Computed values

ScGaSi₂O₇ [C2, no. 5], at 5 GPa; GGA-PBE; calculated Eg: 4.4 eV
Ga₆P₅As [Pmm2, no. 25], -0.8% biaxial strain in the (100) plane; HSE06@PBE; calculated Eg: 2.1 eV
WMoAgAl₅ [P4/mmm, no. 123], +2.4% biaxial strain in the (100) plane; GGA-PBEsol; calculated Eg: 0.0 eV
SnSb₂S₂Te₂, isolated sheet; HSE06@PBE (remark: doubtful: the k-points may have missed a band edge, or a crossing of bands); calculated Eg: 0.4 eV
MgZnSe₂ [R3m, no. 160], -0.75% biaxial strain in the (0001) plane; HSE06@PBE; calculated Eg: 2.8 eV
Zn₄S₃O [P3m1, no. 156]; r2SCAN+rVV10; calculated Eg: 1.2 eV
Au10InBi [C2], -1% biaxial strain in the (100) plane; GGA-PBE; calculated Eg: 0.0 eV
Ca2VN3 [C2/c], +1.5% biaxial strain in the (001) plane; LDA; calculated Eg: 1.7 eV
Ga₃AsSb₂ [Imm2, no. 44]; BLYP; calculated Eg: 0.0 eV
CdZn3Se3Te [Cm], -3.6% uniaxial strain along [010], other dimensions held; HSE06@PBE; calculated Eg: 1.1 eV
CdI₂, isolated sheet; PBE+D3(BJ); calculated Eg: 2.4 eV
SrPbTi₂O₆ [P4/mmm, no. 123], -1.2% biaxial strain in the (001) plane; HSE; calculated Eg: 3.2 eV [measured: Pb0.5Sr0.5TiO3 (alloy): optical gap = 3.55 eV (film)]